Calculated properties

Q: What does optPBE-vdW give for Nb substituting for V in B2 VRu (space group Pm-3m) (1 in 16)?
A: The density of states N(E) averaged over approximately EF ± 0.4 eV is 1.497 states/eV per atom.